Computed values

We ran RPBE on interstitial N at the Σ5 (310)[001] symmetric tilt grain boundary in fluorite NiSi₂ (one impurity atom per 0.92 nm²) (remark: not checked against measurements) and found that its E_seg,min (bulk interstitial reference in NiSi₂, negative = bound) is -1.62 eV.

When the interfacial carbon interstitial in coincidence-matched NiSi₂(111)/3C-SiC(111) with Si termination on both slabs (1 solute per 1.13 nm², 9:13 surface unit cell match, twist angle 13.9°, SiC strain 2.9% and 2.9%) is calculated with RPBE (remark: not checked against measurements; an idealized interface, with no sites tried inside the SiC), the E_seg,min (bulk interstitial reference in NiSi₂, negative = bound) is -1.67 eV.

We ran DFT-r2SCAN on interstitial C at the metastable form of the coincidence interface of Si-terminated NiSi2(111) with O-terminated α-quartz SiO2(0001) (1 solute per 0.88 nm², 7:4 surface unit cell match, twist angle 19.1°, SiO₂ strain 2.4% and 2.4%) (remark: not checked against measurements; an idealized interface, with no sites tried inside the SiO2; the partner has distorted; the clean interface may be only metastable) and found that its E_seg,min (bulk interstitial reference in NiSi₂, negative = bound) is -2.59 eV.

When interstitial O at the metastable form of the coincidence interface of Si-terminated NiSi2(111) with N-terminated TiN(111) (1 solute per 0.88 nm², 7:12 surface unit cell match, twist angle 10.9°, TiN strain -2.8% and -2.8%) is calculated with RPBE (remark: not checked against measurements; an idealized interface, with no sites tried inside the TiN; the clean interface may be only metastable), the E_seg,min (bulk interstitial reference in NiSi₂, negative = bound) is -1.39 eV.